Task: estimate the HSE06 + Boltzmann transport with a constant mean free path result for hexagonal InPdY in P-62m, hexagonal (r2SCAN-optimized geometry) (remark: the same calculation in r2SCAN missed its lab check; may not be converged; so anisotropic that a polycrystal's value can lie far from the mean).
Answer: ordinary Hall coefficient R0 at 295 K in a weak field parallel to a (negative for electron-like carriers) 0.069 ×10⁻¹⁰ m³/C, low-field ordinary Hall coefficient RH at 295 K for B ∥ c 8.32 ×10⁻¹⁰ m³/C and directional mean of the ordinary Hall coefficient for ωcτ ≪ 1 at 295 K (RH < 0 for electrons) 2.82 ×10⁻¹⁰ m³/C